DFT results

crystal, system, method, remark, Ge-for-Zr substitution energy vs. solid germanium and zirconium [eV]
Ge_Zr defect 4.3 Å beneath the Si-terminated (021) surface of ZrSi2, axes c < a < b, RPBE on rescaled rev-vdW-DF2 geometries, the same calculation in rev-vdW-DF2 missed its lab check on pure metals, 4.55